1. Y2RuRhGe2 (Pmc21): r²SCAN reflectance (450 nm) 45 %, reflectance (550 nm) 47 %, reflectance (633 nm) 45 %, reflectance (650 nm) 45 %
2. Pt2Cu2Zn7 (Imm2, no. 44): r²SCAN reflectance (450 nm) 52 %, reflectance (550 nm) 57 %, reflectance (633 nm) 66 %, reflectance (650 nm) 67 %
3. La4IrS3 (Cmmm): r²SCAN+rVV10 reflectance (450 nm) 33 %, reflectance (550 nm) 22 %, reflectance (633 nm) 24 %, reflectance (650 nm) 26 %
4. Rh2GeBi (Pmc21, no. 26): r²SCAN reflectance (450 nm) 50 %, reflectance (550 nm) 53 %, reflectance (633 nm) 56 %, reflectance (650 nm) 56 %
5. MgHf2Zn2 (P4/mbm): r²SCAN reflectance (450 nm) 53 %, reflectance (550 nm) 59 %, reflectance (633 nm) 60 %, reflectance (650 nm) 60 %
6. Au2CuGa (P4/mmm): r²SCAN reflectance (450 nm) 55 %, reflectance (550 nm) 65 %, reflectance (633 nm) 72 %, reflectance (650 nm) 72 %
7. AcNiGa2 (Cmmm, no. 65): r²SCAN reflectance (450 nm) 43 %, reflectance (550 nm) 46 %, reflectance (633 nm) 51 %, reflectance (650 nm) 52 %
8. Sr2Au4In2Ga (I4/mmm, no. 139): r²SCAN reflectance (450 nm) 57 %, reflectance (550 nm) 62 %, reflectance (633 nm) 71 %, reflectance (650 nm) 72 %
9. TaNb14Pd (Cmmm, no. 65): r²SCAN reflectance (450 nm) 55 %, reflectance (550 nm) 61 %, reflectance (633 nm) 66 %, reflectance (650 nm) 66 %
10. HfCrZn4 (F-43m, no. 216): r²SCAN reflectance (450 nm) 54 %, reflectance (550 nm) 55 %, reflectance (633 nm) 55 %, reflectance (650 nm) 54 %
11. CaNiAl9 (P63/mmc): r²SCAN reflectance (450 nm) 75 %, reflectance (550 nm) 69 %, reflectance (633 nm) 69 %, reflectance (650 nm) 69 %
12. Zr8Co2C (C2/m, no. 12): r²SCAN reflectance (450 nm) 51 %, reflectance (550 nm) 53 %, reflectance (633 nm) 55 %, reflectance (650 nm) 56 %
13. Zr3Rh5 (Cmcm, no. 63): r²SCAN reflectance (450 nm) 54 %, reflectance (550 nm) 52 %, reflectance (633 nm) 55 %, reflectance (650 nm) 55 %
14. TaVFe2 (P4/mmm, no. 123): r²SCAN reflectance (450 nm) 52 %, reflectance (550 nm) 50 %, reflectance (633 nm) 53 %, reflectance (650 nm) 54 %
15. SrCaSb2As2 (Pm, no. 6): r²SCAN+rVV10 reflectance (450 nm) 46 %, reflectance (550 nm) 53 %, reflectance (633 nm) 57 %, reflectance (650 nm) 58 %
16. MgGa4Al4 (I4/mmm, no. 139): r²SCAN reflectance (450 nm) 91 %, reflectance (550 nm) 91 %, reflectance (633 nm) 91 %, reflectance (650 nm) 90 %